Formula & System & Theory & Remark & log10[k∞(200 °C)/s⁻¹] & log10[k∞(300 °C)/s⁻¹] & log10[k∞(400 °C)/s⁻¹] \\
\hline
gas-phase reaction Ge(nBu)Cl3 → GeHCl3 + C4H8 & C4H8: 1-butene & transition-state theory on ωB97M(2)//PBE0-D3(BJ) & not checked against measurements & -23.9 & -17.4 & -12.8 \\